[PBEsol] Nb3Co (Pm-3n), neutral Co-on-Nb antisite, 32-atom cell, Nb-rich: defect formation enthalpy ΔHf = 0.75 eV
[rVV10] WNbS2Se2 (P3m1, No. 156), neutral W self-interstitial (W_i), 48-atom cell, μi = μi(pure element): defect formation enthalpy ΔHf = 4.97 eV
[rev-vdW-DF2] ZrSHCl (R3m), neutral Cl-on-S antisite, 28-atom cell, from the pure elements: defect formation enthalpy ΔHf = 0.69 eV
[r²SCAN] CaPd2P2 (P2/m), neutral B interstitial, 30-atom cell, from the pure elements: defect formation enthalpy ΔHf = 2.21 eV
[MS-PBEl] Al2CuIr (Fm-3m, No. 225), neutral vacant Al site (Va_Al), 32-atom cell, μi = μi(pure element) (remark: doubtful: it includes the strain energy of another functional's geometry): defect formation enthalpy ΔHf = 2.01 eV
[PBEsol] AgNi2PdSc4 (R-3m, No. 166), neutral vacant Ni site (Va_Ni), 32-atom cell, μi = μi(pure element): defect formation enthalpy ΔHf = 1.40 eV
[HSE06] GaCa4Sb (P4/mmm, No. 123), neutral vacant Ca site (Va_Ca), 24-atom cell, μi = μi(pure element) (remark: doubtful: it includes the strain energy of another functional's geometry): defect formation enthalpy ΔHf = 1.83 eV
[r²SCAN] CdO (P63mc, No. 186), neutral O self-interstitial (O_i), in the oxygen-rich limit, using a cell of 32 atoms: defect formation enthalpy ΔHf = 1.45 eV
[PBEsol] ScGa3Al3N7 (Cm), neutral N vacancy (site 5 of 7), 42-atom cell, from the pure elements: defect formation enthalpy ΔHf = 3.96 eV
[HSE06] Ga3Pt4Sr2As (C222, No. 21), neutral Pt self-interstitial (Pt_i), 30-atom cell, μi = μi(pure element) (remark: doubtful: it includes the strain energy of another functional's geometry): defect formation enthalpy ΔHf = 0.91 eV
[HSE06] SnAg3 (I4/mmm, No. 139), neutral vacant Sn site (Va_Sn), in the silver-rich limit, using a cell of 32 atoms (remark: doubtful: it includes the strain energy of another functional's geometry): defect formation enthalpy ΔHf = 0.67 eV
[PBEsol] RhZr2Mg (P4mm, No. 99), neutral vacant Zr site (Va_Zr) (4-fold site), 32-atom cell, μi = μi(pure element): defect formation enthalpy ΔHf = 3.94 eV
[BEEF-vdW] BiSn3Mg4Ba2 (P-4m2, No. 115), neutral Bi on the Ba site (Bi_Ba), 30-atom cell, μi = μi(pure element) (remark: doubtful: it includes the strain energy of another functional's geometry): defect formation enthalpy ΔHf = 2.83 eV
[MACE-MPA-0 (machine-learned potential)] EuGa4 (I4/mmm), neutral Ga-on-Eu antisite, 25-atom cell, Ga-rich: defect formation enthalpy ΔHf = 0.30 eV
[HSE06] Bi2Pd (Pa-3), neutral Bi-on-Pd antisite, 24-atom cell, Bi-rich (remark: doubtful: it includes the strain energy of another functional's geometry): defect formation enthalpy ΔHf = 0.77 eV
[r2SCAN+rVV10] Ga3In5As3Sb5 (Cm, No. 8), neutral vacant In site (Va_In) (site 4 of 5), 32-atom cell, μi = μi(pure element) (remark: doubtful): defect formation enthalpy ΔHf = 2.29 eV